| compound | symmetry | functional | result |
|---|---|---|---|
| Hf2NS | P63/mmc, #194 | r²SCAN | crystallographic density Dx 11.65 g/cm3; average nearest-neighbor distance 2.350 Å; unit-cell edge length a 3.346 Å; length of lattice vector c 11.85 Å; avg. NN distance at the N site (6 neighbors) 2.253 Å |
| intermetallic MnGa12 | Im-3, #204 | PBEsol | crystallographic density Dx 7.146 g/cm3; average nearest-neighbor distance 2.679 Å; unit-cell edge length a 7.455 Å; avg. NN distance at the Ga site (11 neighbors) 2.782 Å |
| CaZn2Ge2 (calcium zinc germanide) | C2/m, #12 | r²SCAN | crystallographic density Dx 5.491 g/cm3; average nearest-neighbor distance 2.633 Å; unit-cell edge length a 6.069 Å; b lattice parameter 6.049 Å; length of lattice vector c 5.979 Å; angle between the a and c axes of the conventional cell 119.4 ° |
| Cs2ZnCl2Br2 | I4/mmm | r²SCAN | crystallographic density Dx 3.993 g/cm3; average nearest-neighbor distance 2.829 Å; unit-cell edge length a 5.214 Å; length of lattice vector c 17.19 Å; avg. NN distance at the Zn site (6 neighbors) 2.580 Å |
| Nb2TaMo | C2/m | r²SCAN | crystallographic density Dx 11.10 g/cm3; average nearest-neighbor distance 2.767 Å; unit-cell edge length a 5.533 Å; b lattice parameter 9.198 Å; length of lattice vector c 2.893 Å; angle between the a and c axes of the conventional cell 109.9 ° |
| intermetallic IrRu | C2/m, #12 | r²SCAN | crystallographic density Dx 17.59 g/cm3; average nearest-neighbor distance 2.663 Å; unit-cell edge length a 9.826 Å; b lattice parameter 2.718 Å; length of lattice vector c 4.722 Å; angle between the a and c axes of the conventional cell 118.5 ° |
| Ca5AsP7 | Cm | r²SCAN | crystallographic density Dx 2.758 g/cm3; average nearest-neighbor distance 2.460 Å; unit-cell edge length a 6.955 Å; b lattice parameter 11.93 Å; length of lattice vector c 7.512 Å; angle between the a and c axes of the conventional cell 108.1 ° |
| TiSnS4 (titanium tin sulfide) | I-4, #82 | r²SCAN | crystallographic density Dx 3.018 g/cm3; average nearest-neighbor distance 2.296 Å; unit-cell edge length a 5.654 Å; length of lattice vector c 10.15 Å; avg. NN distance at the Ti site (4 neighbors) 2.273 Å |